{"formula": "ordered Sc0.75Al0.25N", "sg": "No. 12", "case": "(0 1 0) face, slab thickness = 4.6 Å", "xc": "r2SCAN+D3(BJ)", "remark": "doubtful: it includes the strain energy of another functional's geometry", "specific surface energy [J/m²]": 3.45}
{"formula": "NiFe", "sg": "R-3m", "case": "Al substituting for Ni, 1 in 16", "xc": "MACE-MPA-0 (machine-learned potential)", "substitution energy E_sub [eV]": -0.97}
{"formula": "Mg5O6Zn", "sg": "No. 10", "case": "point defect Al_Zn, 1 out of 4", "xc": "revPBE+D3(BJ)", "remark": "doubtful: it includes the strain energy of another functional's geometry", "substitution energy E_sub [eV]": -1.06}
{"formula": "ordered MoSe0.5S1.5", "case": "isolated sheet", "xc": "SCAN", "electron affinity χ [eV]": 4.27}